Computed values

With DFT (r2SCAN), we obtain for ZrCuKS3 in Cmcm a formation enthalpy of -1.50 eV/atom. Calculations on LaSe2 in P21/c (temperature: 300) with hybrid DFT (HSE06) yield a lattice thermal conductivity along the c axis at room temperature (BTE, HSE06) of 2.11 W m⁻¹ K⁻¹. With r²SCAN with independent particles and HSE06's gap, we obtain for Ga2ZnGeN4 in Pmn21 a reciprocal dispersive power of 25.9, a spread of the absorption onset energy E_onset between polarisations of 0.05 eV, an independent-particle electronic dielectric constant of 4.89, a theoretical maximum solar cell efficiency for a film 500 nm thick of 1.5 % and an abs. coeff. (589 nm) of 0.00 per μm. Calculations on zirconium monoboride (ZrB) in R-3m with DFT (r2SCAN) yield a r2SCAN resistivity of a square wire of width 8 nm at room temperature, including any spin-orbit correction of 25.7 μΩ·cm, a τ_Drude(300 K) of 20.1 fs, a Ziman resistivity ρe-ph at T = 77 K (r²SCAN plus SOC correction, if any) of 1.76 μΩ·cm, a r2SCAN plasma frequency of 3.75 eV, a phonon-limited TCR at room temperature (r2SCAN, including any SOC correction) of 0.408 % per K and a ratio of worst-direction to best-direction resistivity in r2SCAN, after any SOC correction of 4.19. Calculations on the PbZnBa (0001) surface in P63/mmc with r²SCAN+rVV10 yield a surface energy per unit area of 0.83 J m⁻². Calculations on Ti3GeO8 in C222 (gap: HSE06, wavelength: 589, thickness: 500) with r²SCAN with independent particles and HSE06's gap yield a spread of the absorption onset energy E_onset between polarisations of 0.22 eV, an abs. coeff. (589 nm) of 0.00 per μm, a theoretical maximum solar cell efficiency for a film 500 nm thick of 0.0 %, an independent-particle electronic dielectric constant of 4.83 and a reciprocal dispersive power of 21.3. With r²SCAN+U, we obtain for γ-Ti3O5 in C2/c (remark: the magnetic order is undecided) a maximum local magnetic moment of 0.61 Bohr magnetons, a μ0M of 0.27 T and an energetic preference for ferromagnetism over the lowest-lying alternative ordering of 1 meV per magnetic atom. Calculations on monoclinic aluminum orthoniobate in C2/m (temperature: 300, grain: 20, mass of: Al, mass: 93.0) with Boltzmann equation in the hybrid HSE06, with Al's mass set to 93 yield a direction-averaged κL (20 nm grains, 300 K, HSE06 phonon BTE, one element's mass modified) of 4.87 W m⁻¹ K⁻¹. With r²SCAN+rVV10, we obtain for Sr3Ag6Sn5 in Immm a net magnetic moment μ of 0.00 μ_B/atom. Calculations on natroxalate (sodium ethanedioate) with DD-RSH-CAM yield a computed Eg^dir − Eg (DD-RSH-CAM) of 0.03 eV. Calculations on Sn2Cd2Sb3P in C2 with hybrid DFT (HSE06) yield a computed smallest valence-to-conduction band separation at the same k-point of 0.35 eV. Calculations on RbHoTe4 in P4/nbm with r²SCAN+U yield a formation enthalpy of -1.10 eV/atom. Calculations on Be2Pt3Li in P4/mmm (spin-orbit: if heavy) with the Boltzmann equation for a metal (r²SCAN, scaled by Ziman's formula, with PBEsol's spin-orbit correction) yield a Ziman resistivity ρe-ph at T = 77 K (r²SCAN plus SOC correction, if any) of 0.45 μΩ·cm. Calculations on TiMg6O8 in Fm-3m (temperature: 300, mass of: Mg, mass: 87.6) with Boltzmann equation in r²SCAN, with Mg's mass set to 87.6 yield an off-diagonal share of the phonon thermal conductivity at room temperature from r2SCAN Boltzmann transport with one atomic species assigned a different mass of 5.22 %, a r2SCAN BTE 4ph share of heat-carrying phonon scattering at room temperature with mass substitution on one element of 6.0 %, a Λ50 at room temperature (phonon BTE, r2SCAN, mass of one element changed) of 60.9 nm, a κph,a (300 K, r2SCAN BTE, modified mass for one atomic species) of 8.62 W m⁻¹ K⁻¹, a b-axis lattice thermal conductivity at room temperature (BTE, r2SCAN) with the atomic mass of one element changed of 8.62 W m⁻¹ K⁻¹ and a κph ∥ c (300 K, phonon BTE, DFT-r2SCAN, modified mass for one element) of 8.62 W m⁻¹ K⁻¹. With DFT (r2SCAN), we obtain for the Be2MgSe3 (0 1 0) surface in Cmc21 a surface energy per unit area of 0.47 J m⁻². Calculations on the Re2Ho2C3 (0 0 1) surface in C2/m with DFT (PBEsol) yield a vacuum work function of 4.60 eV. Calculations on Ag2GeTe2S in Cmc21 with r²SCAN+rVV10 yield a bulk modulus of 49 GPa. Calculations on defect chalcopyrite zinc indium selenide with derived from perturbation theory for the dielectric response (r²SCAN) yield a refractive index for light polarised along the slowest principal axis of 2.62 and a mean Born effective charge Z* of indium of 2.81 e. With r²SCAN+rVV10 with the gap of HSE06, with independent particles, we obtain for ZnCdTeSe in R3m a maximum principal index of refraction at λ = 1550 nm of 2.64. With DFT (r2SCAN), we obtain for the ZrHf3N (0 0 1) surface in Pm a surface energy per unit area of 2.17 J m⁻². Calculations on Cs4Sb2O5 in Cm with r²SCAN+rVV10 yield a formation enthalpy of -1.70 eV/atom. With DFT (r2SCAN), we obtain for the Ga5As3Se3 (1 3 2) surface in Pmm2 a surface energy per unit area of 0.59 J m⁻². With the Boltzmann equation for a metal (r²SCAN, scaled by Ziman's formula, with PBEsol's spin-orbit correction), we obtain for Cr3Ta2Si in P63/mmc a phonon contribution to the electrical resistivity at 77 K (Ziman formula) of 2.91 μΩ·cm. With DFT (r2SCAN), we obtain for the Ti2In2O7 (2 1 1) surface in Fd-3m (remark: perhaps lowered by a distortion) a surface energy per unit area of 1.07 J m⁻².